Simulation summary

WSe2 (#160), carriers: electrons by PBEsol, with the gap widened to HSE06's => electronic permittivity with the gap widened to HSE06's 12.3, static permittivity with the gap widened to HSE06's 12.5
Bi4Na12O11 (#8) by r2SCAN+rVV10 => density 4.92 g/cm³, energy above competing phases 34 meV/atom, cohesive energy 3.54 eV/atom